Calculated properties

Task: estimate the r²SCAN result for Al substituting for Sn (site 4 of 4) in Pb2Sn4S3Se3 (space group P3m1) (1 in 12).
Answer: cell parameter a 4.207 angstrom, c-axis lattice parameter 20.71 angstrom, mean dopant-site bond length (CN = 6) 2.659 angstrom and volumetric strain based on volume per atom -0.105 %

Task: estimate the r²SCAN result for Sn substituting for As (site 2 of 3) in In6PAs5 (space group R3) (1 in 20).
Answer: cell parameter a 7.443 angstrom, c-axis lattice parameter 21.20 angstrom, mean dopant-site bond length (CN = 4) 2.745 angstrom and volumetric strain based on volume per atom 0.953 %